Within DFT-r2SCAN, a neutral vanadium antisite on the Ru site in AlRuVTa (space group F-43m, #216) (32-atom supercell) (remark: doubtful) is found to have a mean outward NN displacement Δr around the defect of 0.022 Å and a largest displacement of a host atom of 0.032 Å. VSr3Si2O8 (space group P-3m1, #164) was studied in DD-RSH-CAM, where its theoretical max. energy gap near E_F equals 5.449 eV, its theoretical E_LUMO − E_HOMO equals 5.449 eV and its maximum site-projected spin moment equals 2.449 Bohr magnetons. The (100) surface of TaNb2Si2 (space group P4/mbm) (13.4 Å film) was studied in r2SCAN+SOC, where its work function φ equals 4.28 eV. Zn at the Cu position (Zn_Cu) in BiCuBa2O6 (space group I4/mmm, #139) (1 out of 4) was studied in DFT-PBEsol, where its a-axis length equals 5.792 Å, its lattice parameter c equals 8.219 Å, its ⟨d⟩ from the doped site to its 6 NNs equals 2.028 Å and its atomic volume change ΔΩ/Ω_0 equals 0.433 %. Mo at the Sr position (Mo_Sr) (12-fold site) in Ruddlesden–Popper Ti2Sr3O7 (space group I4/mmm, #139) (1 out of 12) was studied in DFT-r2SCAN, where its net μ_spin per cell equals 4 Bohr magnetons. A 2D form of CrPO5 (space group P4/n, #85) (2 ML) was studied in PBEsol+U+SOC, where its maximum site-projected spin moment equals 1.186 Bohr magnetons and its maximum absolute local orbital moment equals 0.030 Bohr magnetons. Within DFT-PBEsol, GaAl3Ag4S8 (space group C2, #5) (remark: doubtful: it relaxed to a cell whose proportions differ from the given one's by over 8%) is found to have a formation energy of -0.70 eV per atom. Within r2SCAN+D3(BJ), tin(IV) sulfide (space group R-3m, #166) is found to have a theoretical minimum direct band gap of 2.007 eV. As measured, SnS2 (CdI2 type (C6), P-3m1) has a smallest direct gap of 2.88 eV (direct transition, optical absorption). The (010) surface of Ta3V2Mo3 (space group Immm) (6.7 Å film) was studied in DFT-r2SCAN, where its work function φ equals 4.81 eV. Mo2WGe3Si3 (space group Cm, #8) was studied in DFT (LDA), where its N(E) within ~0.4 eV of E_F equals 0.187 states/eV per atom. Within DFT-r2SCAN, Cu at the Pt position (Cu_Pt) (site 1 of 4) in Pt9Ti2Ge (space group P4/mmm, #123) (1 out of 18) is found to have an a-axis length of 3.925 Å, a lattice parameter c of 11.67 Å, a ⟨d⟩ from the doped site to its 12 NNs of 2.762 Å and an atomic volume change ΔΩ/Ω_0 of -1.006 %. Sb at the Si position (Sb_Si) (site 1 of 4) in SnSi4C5 (space group P3m1, #156) (1 out of 16) was studied in DFT-r2SCAN, where its a-axis length equals 3.204 Å, its lattice parameter c equals 13.16 Å, its ⟨d⟩ from the doped site to its 4 NNs equals 2.108 Å and its atomic volume change ΔΩ/Ω_0 equals 2.416 %.